Simulation summary

Compound & Space group & Case & Theory & Result \\
\hline
hexagonal S$_{4}$VW & P-6m2 & - & PBE+D3(BJ) & density of states N(E) averaged over approximately E$_{F}$ ± 0.2 eV 0.306 states/eV per atom; spin polarization around the Fermi energy -38.27 %; largest atomic spin magnetic moment 0.621 μ_B \\
Ag3CdNiSe4 & P-43m & spins alternating (110) planes & RPBE & magnetic moment 0.00 Bohr magnetons per atom \\